At the r2SCAN meta-GGA level, InGa2BSb4 (#6) (+3% (001) biaxial strain) shows an energy relative to the unstrained structure of 17.10 meV/atom and an average of the two in-plane principal stresses (tension taken as positive) of 3.161 GPa. At the PET-OMat-S+D3(BJ) (machine-learned potential) level, K2TlVSe4 (#121) (-2% [001] uniaxial strain) shows an energy relative to the unstrained structure of 2.050 meV/atom and a uniaxial stress (tension positive) of -1.119 GPa. At the BEEF-vdW level, Cd4SSe2Te (#160) (+2% equibiaxial strain in (10-10), other strain components zero) shows an energy relative to the unstrained structure of 5.727 meV/atom and an average of the two in-plane principal stresses (tension taken as positive) of 1.670 GPa. At the r2SCAN+D4 level, cristobalite-type PNO (#24) (+1.6% [100] uniaxial strain) shows an energy relative to the unstrained structure of 0.993 meV/atom and a uniaxial stress (tension positive) of 1.629 GPa. According to HSE06 hybrid DFT, In3GaN2As2 (#8) (+1% equibiaxial strain in (010), other strain components zero) has an energy relative to the unstrained structure of 2.648 meV/atom and an average of the two in-plane principal stresses (tension taken as positive) of 2.108 GPa. At the PET-OMAD-S (machine-learned potential) level, Sr2AsBr (#166) (+3.6% equibiaxial strain in (0001), other strain components zero) shows an energy relative to the unstrained structure of 18.27 meV/atom and an average of the two in-plane principal stresses (tension taken as positive) of 2.427 GPa. At the SevenNet-0 (machine-learned potential) level, aluminum phosphide (#136) (+1.5% equibiaxial strain in (100), other strain components zero) shows an energy relative to the unstrained structure of 5.449 meV/atom and an average of the two in-plane principal stresses (tension taken as positive) of 2.599 GPa. At the WC level, β-gallium(III) oxide (#12) (+2% [010] uniaxial strain) shows an energy relative to the unstrained structure of 3.341 meV/atom and a uniaxial stress (tension positive) of 4.836 GPa. According to PET-MAD-S 1.6 (machine-learned potential), LaNi2P2 (#139) (-1% (001) biaxial strain) has an energy relative to the unstrained structure of 1.758 meV/atom and an average of the two in-plane principal stresses (tension taken as positive) of -1.729 GPa. According to MS2, indium nitride (sheared by +3.6% between the [1-100] and [11-20] axes) has an energy relative to the unstrained structure of 3.539 meV/atom and a τ_shear of 1.974 GPa. At the DFT (PBEsol) level, InAl4P4Sb (#160) (+1.5% [11-20] uniaxial strain) shows an energy relative to the unstrained structure of 1.614 meV/atom and a uniaxial stress (tension positive) of 1.493 GPa. According to DFT (PBEsol), Ga2AlBN4 (#111) (+0.75% (001) biaxial strain) has an energy relative to the unstrained structure of 1.095 meV/atom and an average of the two in-plane principal stresses (tension taken as positive) of 2.542 GPa. At the DFT (PBEsol) level, Sc2InAlN4 (#65) (-3% (100) biaxial strain) shows an energy relative to the unstrained structure of 30.46 meV/atom and an average of the two in-plane principal stresses (tension taken as positive) of -15.38 GPa. At the r2SCAN meta-GGA level, B2AsSb (#115) (-1.5% [001] uniaxial strain) shows an energy relative to the unstrained structure of 2.407 meV/atom and a uniaxial stress (tension positive) of -3.173 GPa. At the r2SCAN meta-GGA level, CdN6 (C2) (-1.2% uniaxial strain along [100]) shows an energy relative to the unstrained structure of 0.210 meV/atom and a uniaxial stress (tension positive) of -0.365 GPa. According to DFT (PBEsol), Si2CN4 (Aea2) (+1% biaxial strain in the (001) plane) has an energy relative to the unstrained structure of 3.454 meV/atom and an average of the two in-plane principal stresses (tension taken as positive) of 4.101 GPa. At the DFT-LDA level, Cd3ZnSe4 (#38) (sheared by +3.6% between the [010] and [100] axes) shows an energy relative to the unstrained structure of 1.142 meV/atom and a τ_shear of 0.392 GPa. At the DFT-LDA level, InAlP2 (#115) (+1.5% equibiaxial strain in (110), other strain components zero) shows an energy relative to the unstrained structure of 5.027 meV/atom and an average of the two in-plane principal stresses (tension taken as positive) of 2.521 GPa. According to r2SCAN meta-GGA, CuHg2InTe4 (#8) (+1.2% (010) biaxial strain) has an energy relative to the unstrained structure of 2.151 meV/atom and an average of the two in-plane principal stresses (tension taken as positive) of 0.873 GPa. According to DFT (PBEsol), Li2TiN2 (P-3m1) (+2.4% uniaxial strain along [1-100], other dimensions held) has an energy relative to the unstrained structure of 5.380 meV/atom and a uniaxial stress (tension positive) of 8.588 GPa. According to MACE-MPA-0+D3(BJ) (machine-learned potential), MgZrN2 (#166) (+1% (0001) biaxial strain) has an energy relative to the unstrained structure of 3.318 meV/atom and an average of the two in-plane principal stresses (tension taken as positive) of 4.618 GPa. According to DFT (PBEsol), LiNbO3-type lithium tantalate (+4.5% equibiaxial strain in (0001), other strain components zero) has an energy relative to the unstrained structure of 30.60 meV/atom and an average of the two in-plane principal stresses (tension taken as positive) of 9.263 GPa. At the optB88-vdW level, Hg2Zn3S2Te3 (R3m) (+3% shear strain between [1-100] and [11-20]) shows an energy relative to the unstrained structure of 1.251 meV/atom and a τ_shear of 0.494 GPa. At the DFT (PBEsol) level, Ba2SrPbPt2O6 (#8) (+1.6% (010) biaxial strain) shows an energy relative to the unstrained structure of 4.840 meV/atom and an average of the two in-plane principal stresses (tension taken as positive) of 2.867 GPa.